Calculated properties

Ag3Cu [I4/mmm] by DFT-PBEsol => E_f 0.08 eV per atom
Pt7Cu [Fm-3m] by DFT (LDA) (remark: doubtful: it includes the strain energy of another functional's geometry) => E_f -0.05 eV per atom
CdHgZn2Te4 [P3m1] by DFT-r2SCAN => E_f -0.45 eV per atom
Mg5InSi [P4/mmm] by DFT-PBEsol => E_f -0.05 eV per atom
ZrPdCu [I4mm] by DFT (LDA) (remark: doubtful: it includes the strain energy of another functional's geometry) => E_f -0.50 eV per atom
KSrZr2O6 [P4/mmm] by DFT-r2SCAN => E_f -3.10 eV per atom
Hf2WNi [P4/mmm] by DFT-HSE06 => E_f -0.10 eV per atom
YVO4 [I41/amd] by LAK (remark: doubtful: it includes the strain energy of another functional's geometry) => E_f -3.37 eV per atom
Mo2BGa [P63/mmc] by r2SCAN+SOC => E_f -0.26 eV per atom
SrNiZnAl2 [I4mm] by SCAN (remark: doubtful: it includes the strain energy of another functional's geometry) => E_f -0.36 eV per atom
Zr8CN [Fm-3m] by DFT (LDA) (remark: doubtful: it includes the strain energy of another functional's geometry) => E_f -0.57 eV per atom
Li6SbAs [P-3m1], 2/2 SL by PET-OMAD-S (machine-learned potential) => E_f -0.67 eV per atom